First-principles data

According to DFT-HSE06, LaInS2 in R-3m (at 1 GPa) has an electron band mass of 0.99 m_e.

At the HLE16 level, K$_3$SbO$_4$ in Imm2 shows an electron band mass of 0.81 m_e.

According to DFT-PBEsol, KLiZn$_3$O$_4$ in Cm (under biaxial strain of +1.5% in the (001) plane) has an electron band mass of 0.28 m_e.

According to DFT-r2SCAN, lanthanum orthoantimonate in I4$_1$/a has an electron band mass of 0.48 m_e.

According to rev-vdW-DF2, selenium in C2/c has an electron band mass of 0.23 m_e.

At the LMBJ level, α-boron (under biaxial strain of +2.4% in the (11$\bar{2}$0) plane, other dimensions fixed) (remark: doubtful) shows an electron band mass of 0.68 m_e. In the lab, unstrained B (β-rhombohedral, R-3m) shows an electron mass of 4.5 m_e.

At the DFT-PBEsol level, Be3Cd3SeTe5 in P3m1 (on the lattice of Be3Zn3SeTe5) shows an electron band mass of 0.20 m_e.

According to DFT (LDA), Cs2NaNF6 in Fm-3m has an electron band mass of 1.40 m_e.

According to rVV10, CIn4Cl6O in R3m has an electron band mass of 0.86 m_e.

At the rMS-RPBEl level, CB4Cl6O in R3m (+3% shear strain between [0001] and [11-20]) (remark: doubtful: the result may have an error that comes from the set-up or the analysis) shows an electron band mass of 3.38 m_e.

At the DFT-PBEsol level, Cu2CdGeSeS3 in P1 (remark: doubtful: the gap is so narrow that the bands may be inverted) shows an electron band mass of 0.06 m_e.

According to vdW-DF3-opt2, C$_{10}$Br$_8$ in P2$_1$/c has an electron band mass of 1.38 m_e.